Compound & Case & Method & Remark & Change in adsorption energy relative to the clean surface (positive = weaker binding) [eV] \\
\hline
HCOOH on the (110) surface of molybdenum precovered with 1.7 C$_6$H$_6$ species per nm² & in-plane cell area 1.75 nm² & r2SCAN+rVV10//rev-vdW-DF2 & the same calculation in rev-vdW-DF2 missed its lab check on clean surfaces; the clean surface's cell may differ in width & 0.02 \\